DFT results

When Ta (Im-3m, cubic) (shear plane (110), shear direction [001], remaining stresses zero) is calculated with r2SCAN meta-GGA (remark: past the first instability in r2SCAN), the distance between the Ta-Ta neighbours that the load stretches most (at 38.5% shear strain) is 3.530 Å. We ran r2SCAN meta-GGA on Ni2NbSn (Fm-3m, cubic) (at the r2SCAN equilibrium geometry) (remark: the lattice has imaginary phonons at 295 K in one or more functionals) and found that its product ρλ of resistivity and mean free path (constant mean free path) is 11.9 ×10⁻¹⁶ Ω m². When a Ga atom (bonded to 5 O; 3.96 Å from the defect) at an O vacancy holding one H (charge -1; as H on metal; the missing O was bonded to 1 In, 1 Ga and 1 Zn; nearest metals Ga at 1.4 Å, In at 1.7 Å, Zn at 2.2 Å, Zn at 3.3 Å and In at 3.5 Å) in InGaZnO4 in the amorphous state is calculated with HSE06 on r2SCAN geometries (remark: such values missed their lab check; a learned potential made the glass; metals trap two of the electrons, and in HSE06 such forms are almost never as stable as charge +1), the quadrupole coupling C_Q of ⁷¹Ga is -10.2 MHz. We ran r2SCAN-D4//PBE0-D3(BJ) on the gas-phase reaction Ti(OMe)4 + H2O → Ti(OH)(OMe)3 + MeOH (remark: not checked against measurements; the saddle lies below the separated products; the barrier from the reactants' complex may be much higher) and found that its activation enthalpy at 298 K (one step, from separated reactants) is -3.5 kJ/mol. When the reaction Si-CH3 + HCl → Si-Cl + CH4 of one molecule with one Si-CH3 bond in porous organosilicate glass (SiCOH) with two methyl groups to three Si (modelled as Si27C18O45H54) (at one 1.84 Å bond picked for a low transition state, with the attacked Si bonded to O at 1.61, O at 1.63, O at 1.63 and C at 1.84 Å, and the leaving C to 3 H and 1 Si at angles of 111°, 111° and 112° to the bond) is calculated with rev-vdW-DF2 on r2SCAN+rVV10 geometries (remark: barely checked against measurements; the glass is a bond-switching model; probably about 0.2 eV too low, to judge by coupled cluster on molecules), the transition-state energy (relative to the free gas and the empty glass) is 1.43 eV and the activation barrier (from the molecule's lowest state beside the bond) is 1.86 eV. When lone K atom on a substrate-free pristine GaS single layer is calculated with rev-vdW-DF2 on r2SCAN+rVV10 geometries (remark: not checked against measurements), the barrier to pass through the sheet from where it lands is 3.94 eV. When methoxo(methyl)bis(methylcyclopentadienyl)hafnium adsorbed on a full inhibitor layer of acetylacetone (enol) (bound by Hacac + NH2* → C5H7O2* + NH3; 3.4 per nm²), less one molecule per cell, on amorphous Si3N4 with 4.3 NH2 and 4.3 NH per nm² (1.16 nm² cell) is calculated with rev-vdW-DF2//r2SCAN+rVV10 (remark: not checked against measurements; one patch of a glass that a learned potential made; the slab has a lower form), the molecular adsorption energy (negative if bound) is -0.80 eV. We ran binary-encounter-Bethe (BEB) theory on Hartree-Fock orbitals with an ωB97M-V threshold on gaseous IrHF2 (name: difluorohydridoiridium) (remark: not checked against measurements; Hartree-Fock's electronic state may differ from DFT's) and found that its peak total electron-impact ionization cross section is 6.97 Å² and its electron energy at the peak of the ionization cross section is 100 eV. When Nb(Ti) in tetragonal PbTiO3 is calculated with DD-RSH-CAM (remark: this method missed its lab check on levels), the emission width at 300 K (hole capture at charge 0) is 0.72 eV. We ran ωB97M-V//ωB97X-D3(BJ) on the gas-phase dissociation Zr(NH2)(NMe2)2 → Zr(NMe2)2 + NH2 (remark: not checked against measurements; a ground state's spin is unsure; spin-contaminated) and found that its bond dissociation energy at 0 K is 4.43 eV. We ran r2SCAN+rVV10 on RuCp2 adsorbed on bare Mo(110) (coverage 0.89 per nm², intact) (remark: this method missed its lab check; partly dissociated, with a bond stretched by over 18%) and found that its adsorption energy (negative if bound) is -3.87 eV. When the gas-phase oxidative addition Rh(acac) + H2 → RhH2(acac) (acac: acetylacetonate) is calculated with PW6B95-D3(BJ)//ωB97X-D3(BJ) (remark: the same calculation in ωB97M-V missed its lab check on activation energies; a ground state's spin is unsure), the transition-state enthalpy at 298 K (relative to the separated reactants, triplet path, step 2 of 2) is -18.6 kJ/mol. We ran LAK on r2SCAN geometries on an O atom (bonded to 1 In, 1 Ga and 1 Zn; 3.44 Å from the defect) at an O vacancy holding two H (charge +2; as one H on metal and a hydroxyl; the missing O was bonded to 2 Ga and 1 Zn; nearest metals Ga at 1.8 Å, Ga at 1.9 Å, Zn at 2.1 Å, Ga at 2.5 Å and Ga at 3.7 Å) in amorphous indium gallium zinc oxide with an atomic ratio of In:Ga:Zn = 2:1:1 (remark: such values missed their lab check; a learned potential made the glass) and found that its quadrupole coupling C_Q of ¹⁷O is 4.16 MHz. We ran r2SCAN+rVV10 on the reaction AcOH → OAc* + H* (by O-H scission; AcOH = acetic acid) on bare W(110) (1.13 nm² cell) (remark: this method missed its lab check on barriers) and found that its transition-state energy (relative to the separated reactants) is -1.13 eV. We ran r2SCAN meta-GGA on O in an interstitial site at the commensurate NiAl(110)/TaN(0001) interface, TaN in the WC-type structure with Ta termination (1.51 nm² of interface per solute atom, surface cell ratio 13:20, relative rotation 16.1°, residual TaN strain 1.5% / -0.6%) (remark: not checked against measurements; an idealized interface, with no sites tried inside the TaN; the host has moments that may be an artifact; the conductor would break within itself first) and found that its free-surface segregation energy from an interstitial site in bulk NiAl (negative if bound) (solute on the TaN fracture surface) is -5.17 eV. We ran ωB97M-V/SMD//B3LYP-D4 with no outer waters on [SnF(OH)3(H2O)2] in aqueous solution (singlet state, octahedral geometry) and found that its Wiberg bond order from Sn to F is 0.47, its lowest Wiberg bond order from Sn to hydroxide is 0.61, its highest Wiberg bond order from Sn to hydroxide is 0.62, its lowest Wiberg bond order from Sn to water is 0.27 and its highest Wiberg bond order from Sn to water is 0.28.